{"formula": "methylated amorphous SiO2 (a model of SiOCH), with 2.8 Si-CH3 and 1.4 OH per nm²", "case": "reaction O-H* + RuCp2 → O-Ru(C5H5)* + CpH (RuCp2 = bis(cyclopentadienyl)ruthenium) at a full inhibitor layer of (dimethylamino)trimethylsilane (bound by SiMe3(NMe2) + H* → SiC3H9* + C2H7N; 0.7 per nm²), 1.45 nm² cell, gas at 10 Pa", "xc": "transition-state theory on r2SCAN+rVV10", "remark": "not checked against measurements; one patch of a glass that a learned potential made; the slab may have a lower form; with estimated vibrations", "log10 of the rate constant of desorption of the gaseous product in s⁻¹ (250 °C)": 5.2, "log10 of the reaction probability per collision (250 °C)": -24.1}
{"formula": "a-Si3N4 slab terminated by NH2 (4.3 nm⁻²) and NH (4.3 nm⁻²)", "case": "reaction [C6H4N3]* + MoO2Cl2 → Cl* + [C6H4N3]MoO2Cl at a full inhibitor layer of benzotriazole (bound by benzotriazole + NH2* → C6H4N3* + NH3; 3.4 per nm²), 1.16 nm² cell, gas at 10 Pa", "xc": "transition-state theory on optB88-vdW//r2SCAN+rVV10", "remark": "not checked against measurements; its edge-sharing tetrahedra may be unusually reactive; one patch of a glass that a learned potential made; the slab has a lower form; with estimated vibrations", "log10 of the rate constant of desorption of the gaseous product in s⁻¹ (400 °C)": 13.0}